Simulation summary

Q: What does r2SCAN+rVV10 give for rhombohedral KDyS2(10-14) with a cubic CuI(110) overlayer?
A: The work of separation per unit area is 0.462 J m⁻², the minimum distance across the interface d_min is 2.19 angstrom and the interface dipole barrier is 1.51 eV.

Q: What does r2SCAN+rVV10 with HSE06 band edges give for Cmcm SrSn(010) on Fm-3m MgO(100) (remark: this method failed a lab check: a barrier's change between two metals on one substrate)?
A: The n-type SBH is 1.84 eV and the p-type SBH is 4.86 eV.